Calculated properties

crystal; symmetry; system; method; remark; total spin magnetic moment of the cell [Bohr magnetons]; largest local spin magnetic moment μ_spin [Bohr magnetons]
MnAg3Se4; I-42m; Mo_Mn, 1 of 4 replaced; HSE03; -; 7.05; 3.961
AlPSiS; -; neutral Si_Al in a sheet, 48 atoms/cell; DFT-r2SCAN; doubtful; 0.489; 0.020